First-principles data

Crystal; Space group; Case; Theory; Remark; Substitutional energy [eV]
MoTiS3Se; P3m1; Sb_S (site 3 of 3), 1 in 12; rSCAN; doubtful: it includes the strain energy of another functional's geometry; 2.4